Computed values

compound	space group	system	functional	result
Ca2Mg3Al	#194	-	r2SCAN	mass per unit volume 1.91 g/cm³; formation energy ΔEcp relative to the most competing phases 11 meV per atom; atomisation energy per atom 2.33 eV/atom; N(EF) 0.44 per eV per atom
Cs2CaZnF6	#225	-	r2SCAN	formation energy per atom -3.26 eV/atom
KCaI3	R-3c	temperature: 300	self-consistent phonons (a learned potential corrected by PBEsol, on DFT's structure as the potential relaxed it when warm)	lowest static phonon frequency in the supercell at 300 K from SCPH with a PBEsol-corrected machine-learning potential 8 cm^-1; static frequency of the softest cell-doubling phonon at 300 K (SCPH, PBEsol-corrected potential) 8 cm^-1; static frequency of the lowest zone-center optical phonon at 300 K (SCPH, PBEsol-corrected potential) 8 cm^-1; SCPH anharmonicity score at 300 K for the structure relaxed by a PBEsol-corrected machine-learned interatomic potential 0.51; V(300 K) from SCPH with a PBEsol-corrected MLIP 43.02 A^3/atom; vibrational free energy at 300 K (SCPH, PBEsol-corrected ML potential) -98.5 meV per atom
Li2HgBr4	#31	-	PBEsol	formation energy per atom -1.06 eV/atom
Cr3Pt	#223	-	BEEF-vdW	magnetic moment per atom 0.00 μ_B/atom
NbOCl2	#5	-	r²SCAN+rVV10	magnetic moment per atom 0.00 μ_B/atom
KLuS2	R-3m	-	r²SCAN+rVV10	formation energy per atom -2.16 eV/atom
FeOsIr4	#123	-	r2SCAN	formation energy per atom -0.04 eV/atom
Zr2Te5	#25	-	r²SCAN with spin-orbit coupling	average band spin splitting at the Fermi energy calculated with r2SCAN 70 meV
ordered SrBr0.5Cl1.5	#224	-	r²SCAN+rVV10	mass per unit volume 3.41 g/cm³; formation energy ΔEcp relative to the most competing phases 45 meV per atom; atomisation energy per atom 4.33 eV/atom
NaBiMo2O8	#82	-	r²SCAN+rVV10	frequency of the lowest-lying optic mode at the zone centre 68 cm^-1; highest Γ-point phonon frequency including LO–TO splitting 904 cm^-1
alpha-Cr2O3	-	transition: Néel	r²SCAN+U+rVV10 fit to orders, mean field	Néel temperature in the mean-field approximation from a fit to the energies of magnetic configurations 307 K